Calculated properties

[PBEsol] Ba2SrB2O6 (C2/m), neutral Li interstitial, 33-atom cell, from the pure elements (remark: doubtful: the cell isn't fully relaxed): formation energy = 1.33 eV
[HSE03] LaBiO2Te (I4mm): calculated energy band gap = 1.25 eV
[PBEsol] LaCo (P63/mmc): a = 4.667 Å, c = 4.569 Å
[r²SCAN] RbMgIrCl6 (P312), neutral native Rb interstitial (Rb_i), 27-atom simulation cell: total magnetization of the cell = 1 μB, max. atomic spin moment ms = 0.224 μB
[PBEsol] Gd3Cu3Sb4 (I-43d), neutral Cu monovacancy (VCu), 40-atom simulation cell: mean radial displacement of the defect's first coordination shell (positive outward) = -0.067 Å, maximum atomic displacement in the host lattice = 0.145 Å
[r²SCAN] In2TeSe, neutral antisite Te on the Se sublattice (TeSe) in a sheet, 36-atom simulation cell (remark: doubtful): electron affinity χ = 4.28 eV
[HSE06+D3] GeSSe (Pmm2): calculated energy band gap = 1.10 eV
[PBEsol] ScGa3Al2P6 (C222): volume per atom = 21.1 A^3/atom
[HSEsol] Rb2NaRhCl6 (P-3m1), (11-20) slab, 10.4 Å thick layer (remark: doubtful: it includes the strain energy of another functional's geometry): E_surf = 0.16 J/m2
[PBEsol] In9SnBi2 (P4/mmm), neutral Sn-on-Bi antisite, 24-atom cell: N(E) within ~0.4 eV of EF = 0.505 states/eV per atom
[PET-OMat-S (machine-learned potential)] ScInGaN3 (P-3m1), Pb dopant on a Sc site (PbSc), 1 of 8 replaced: ΔE_sub = 6.82 eV
[PET-MAD-S 1.6 (machine-learned potential)] Ta7Rh6 (R-3m): lowest Γ-point phonon frequency excluding acoustic modes (imaginary reported as negative) = 70.10 cm-1